With DFT-r2SCAN, we obtain for Au2 Ti1 (space group I4/mmm) (non-spin-polarized) a bulk elastic modulus of 169 GPa.

With r²SCAN+rVV10, we obtain for Tm2(CN2)3 (space group C2/m) a bulk elastic modulus of 123 GPa.

Calculations on Al1 Bi1 Ge2 (space group I4̄2d) with r²SCAN+rVV10 yield a bulk elastic modulus of 55 GPa.

Calculations on Cs6K7 (space group P63/mmc) with r²SCAN+rVV10 yield a bulk elastic modulus of 3 GPa.

Calculations on Ni3 Si1 Zr2 (space group P6₃/mmc) with DFT-PBEsol yield a bulk elastic modulus of 181 GPa.

Calculations on O4 Si1 V2 (space group Pnma) with r²SCAN+U yield a bulk elastic modulus of 143 GPa.

Calculations on Ca8 Fe8 La8 Mn7 O48 Sc1 (space group P1) with r²SCAN+U yield a bulk elastic modulus of 181 GPa.

Calculations on La2 Mo2 O9 (space group P1) with r²SCAN+rVV10 yield a bulk elastic modulus of 92 GPa.

With r²SCAN+rVV10, we obtain for Ba2Zn5Ge3 (space group P4mm) a bulk elastic modulus of 61 GPa.

Calculations on delafossite CuCrO₂ with r²SCAN+U+rVV10 yield a bulk elastic modulus of 174 GPa. Measurements on CuCrO2 (R-3m) find a bulk modulus of 156 GPa (delafossite, rhombohedral, powder, high-pressure XRD).

Calculations on Ca8 Fe8 Ge1 La8 Mn7 O48 (space group P1) with r²SCAN+U yield a bulk elastic modulus of 186 GPa.

Calculations on Bi2 O9 Si3 (space group P6₃/m) with DFT-r2SCAN yield a bulk elastic modulus of 58 GPa.

With DFT-r2SCAN, we obtain for Ga1 Gd3 N1 (space group Pm3̄m) a bulk elastic modulus of 88 GPa.

Calculations on B16 Ni7 O32 Pb1 (space group C2) with r²SCAN+U yield a bulk elastic modulus of 181 GPa.

Calculations on F7 Ga1 Li4 (space group F4̄3m) with r²SCAN+rVV10 yield a bulk elastic modulus of 64 GPa.

Calculations on O14 Sn5 Zr5 (space group P1) with r²SCAN+U+rVV10 yield a bulk elastic modulus of 91 GPa.

With r²SCAN+rVV10, we obtain for In1 Pd3 Sr2 (space group R3̄m) a bulk elastic modulus of 80 GPa.

With r²SCAN+rVV10, we obtain for Ga1 Y1 (space group R3̄m) a bulk elastic modulus of 51 GPa.

With r²SCAN+rVV10, we obtain for BaZr(AsO4)2 (space group C2/m) a bulk elastic modulus of 53 GPa.

Calculations on Al1 Rh3 Y2 (space group R3̄m) with r²SCAN+rVV10 yield a bulk elastic modulus of 142 GPa.

Calculations on NiAgSn2 (space group P-3m1) with r²SCAN+rVV10 yield a bulk elastic modulus of 95 GPa.

Calculations on Hf4 N4 Nb1 (space group I4/m) with DFT-r2SCAN yield a bulk elastic modulus of 254 GPa.

Calculations on ordered Mg₀.₂₅Hg₀.₂₅Cd₀.₅S (space group I4̄2m) with r²SCAN+rVV10 yield a bulk elastic modulus of 62 GPa.

With r²SCAN+rVV10, we obtain for Cu9 Ni4 Sc11 (space group Cmmm) a bulk elastic modulus of 101 GPa.

Calculations on B4 Co1 Y1 (space group Pbam) with DFT-r2SCAN yield a bulk elastic modulus of 202 GPa.

Calculations on Hg3 Pd13 (space group I4/mmm) with DFT-r2SCAN yield a bulk elastic modulus of 164 GPa.

Calculations on NaNd(CO3)2 (space group Pmc21) with DFT-r2SCAN yield a bulk elastic modulus of 83 GPa.

With DFT-r2SCAN, we obtain for Ga1 Na1 O4 Si1 (space group Pna2₁) a bulk elastic modulus of 44 GPa.

With DFT-r2SCAN, we obtain for TaNi2 (space group Fd-3m) (no spin) a bulk elastic modulus of 247 GPa.

With DFT-r2SCAN, we obtain for In3AlO6 (space group R-3) a bulk elastic modulus of 181 GPa.

Calculations on C49 ZrSi₂ with DFT-PBEsol yield a bulk elastic modulus of 136 GPa.

With DFT-r2SCAN, we obtain for Rh10GeAs4 (space group R-3m) a bulk elastic modulus of 208 GPa.